Simulation summary

the gas-phase dissociative ionization e⁻ + ZnMe2(OMe2) → ZnMe2 + Me2O⁺ + 2 e⁻ | PBE0-D3(BJ)//ωB97X-D3(BJ) (remark: not checked against measurements) | 0 K thermochemical threshold energy 9.80 eV
gaseous CuF(dmap), name: (1-dimethylamino-2-propoxo)fluorocopper | B2GP-PLYP-D3(BJ)//ωB97X-D3(BJ) (remark: not checked against measurements; a ground state's spin is unsure; the ion is at best metastable) | adiabatic ionization potential 8.74 eV
hydroxylated m-ZrO$_2$($\bar{1}$11) with 4.5 × 10¹⁴ bridging OH/cm², reaction MoOCl4 → MoOCl3* + Cl*, 1.33 nm² surface unit cell | optB88-vdW//r2SCAN+rVV10 (remark: r2SCAN+rVV10 missed its lab check on barriers) | energy of the transition state with respect to the separated reactants -1.46 eV
vacuum-separated HfO$_2$ (111) slab containing 5 cation planes and constructed from the non-centrosymmetric orthorhombic structure (space group Pca2_1), c-axis polarization, 3 H$_2$O added to each side of the slab, in-plane cell area 45 Å² | r2SCAN+rVV10 (remark: not checked against measurements; sensitive to the arrangement of H; the k-mesh can miss a band edge) | bulk-referenced electron affinity (positive polarization face) 0.54 eV | bulk-referenced electron affinity (negative polarization face) 2.64 eV
the gas-phase reaction CrO2(NEtMe)2 → CrO2(NEtMe) + NEtMe | CCSD(T)//PBE0-D3(BJ) (remark: not checked against measurements) | bond dissociation enthalpy at 298 K 250.8 kJ mol⁻¹
gallium nitride, $\mathrm{V_{N}}$-$\mathrm{V_{Ga}}$ complex, charge +2, spin 1, about Cs symmetry, nucleus: Ga with 4 N at 1.89 to 1.98 Å, 3.29 Å from the atom with the most spin, mean of 2 alike | PBEsol on HSE06 geometries (remark: the isotropic part lacks core polarization) | ⁶⁹Ga isotropic hyperfine coupling -18.4 MHz | b(⁶⁹Ga) (axial hf term, A∥ = a + 2b) 0.71 MHz
SiOCH model surface of methylated a-SiO$_2$ (2.8 Si-CH$_3$/nm², 1.4 OH/nm²), reaction O-H* + AlH3(NMe3) → O-AlH2(NMe3)* + H2 (AlH3(NMe3) = trihydrido(trimethylamine)aluminium), 1.45 nm² surface unit cell | r2SCAN+rVV10 (remark: this method missed its lab check on barriers; one patch of a glass that a learned potential made; the slab may have a lower form) | barrier height measured from the adsorbed state 0.48 eV | energy of the transition state with respect to the separated reactants -0.30 eV
Cu (space group Fm-3m), I on Cu's site | LAK + defect scattering theory | residual resistivity per atomic percent in the dilute limit 9.61 μΩ cm per at.%